| crystal | symmetry | system | theory | remark | result |
|---|---|---|---|---|---|
| step in which adsorbed CH$_{2}$CHCHCH$_{2}$O and adsorbed O react to give adsorbed CH$_{2}$CHCHCHO and adsorbed OH on Ir(211) | - | - | RPBE//rev-vdW-DF2 | - | activation barrier from the separately adsorbed reactants 2.47 eV |
| third transition state in the aqueous cleavage of the Si-N bond of Si(OH)F2-NHSiH3 (a cluster model of silicon nitride) by F⁻ | - | 3 further explicit waters, etchant at 1 mol/L, associative path; at this point: Si-F forms | ωB97M-V/SMD//B3LYP-D4 | - | Si-N Wiberg bond order (bond to the leaving group) 0.42; intrinsic atomic orbital charge on the central Si 1.93 e; intrinsic atomic orbital charge on the leaving N -0.95 e; Si-F Wiberg bond order (forming bond) 0.13 |
| anatase (TiO$_{2}$) | - | nickel substituting for titanium, minimum-energy configuration at every charge state | DD-r²SCAN | not checked against measurements | transition level above valence band (-1/-2) 1.70 eV; pressure coefficient of the transition level's height above the valence band (-1/-2) 28 meV/GPa; pressure coefficient of the transition level's depth below the conduction band (-1/-2) -30 meV/GPa |
| β-Si$_{3}$N$_{4}$ | P6$_{3}$/m | carbon substituting for silicon paired with a vacant nitrogen site, charge 0, spin 1/2, on the N site with 3 Si at a mean 1.73 Å, about Cs symmetry, nucleus: N with 1 C at 1.46 Å and 2 Si at 1.76 to 1.78 Å, 1.46 Å from the atom with the most spin, mean of 2 alike | r²SCAN on HSE06 geometries | the sign means little, as η is near 1 | quadrupole coupling eQVzz/h of ¹⁴N -3.54 MHz |